Cs3RbPd2Te4 (C2) was studied in optB88-vdW (remark: doubtful: it includes the strain energy of another functional's geometry), where its mixing enthalpy with respect to Immm Cs2PdTe2 and Immm Rb2PdTe2 equals 3.274 meV per atom.